DFT results

crystal	space group	theory	remark	excess enthalpy over a mechanical mixture of P4/mmm YSc2InN and P4/mmm YSc2InP [meV atom⁻¹]
Y2Sc4In2PN	I4/mmm	DFT (PBEsol)	doubtful: the cell and its end members may not have kept one structure	-8.202